Computed values

BaY2O4 [Pnma] by harmonic phonons in HSE06 (as a correction to r2SCAN's) → first moment of the normalized HSE06 phonon DOS 275 1/cm, vibrational zero-point energy (ZPE) with the HSE06 hybrid functional 51.2 meV atom⁻¹, HSE06 frequency of the lowest cell-doubling zone-boundary mode (imaginary modes shown as negative) 40 1/cm, highest HSE06 phonon frequency 587 1/cm, 1D u_rms (O, 0 K, HSE06) 0.058 Å, average force constant of oxygen (HSE06) 132 N/m
orthorhombic YVO3 by harmonic phonons in HSE06 (with PBEsol+U's Born charges) → first moment of the normalized HSE06 phonon DOS 361 1/cm, vibrational zero-point energy (ZPE) with the HSE06 hybrid functional 67.2 meV atom⁻¹, HSE06 frequency of the lowest cell-doubling zone-boundary mode (imaginary modes shown as negative) 79 1/cm, highest HSE06 phonon frequency 697 1/cm, 1D u_rms (V, 0 K, HSE06) 0.0358 Å, average force constant of vanadium (HSE06) 340 N/m